DFT results

## amorphous InGaZnO4 (cooled at 270 K/ps), O atom (bonded to 3 In and 1 Zn; 3.00 Å from the defect) at interstitial H (charge -1; as a hydroxyl; nearest metals In at 2.5 Å, In at 2.5 Å, In at 2.8 Å, Zn at 2.8 Å and In at 3.0 Å)
HSE06 on r²SCAN geometries results
remark: such values missed their lab check; a learned potential made the glass; metals trap two of the electrons, and in HSE06 such forms are almost never as stable as charge +1
C_Q(¹⁷O): 2.55 MHz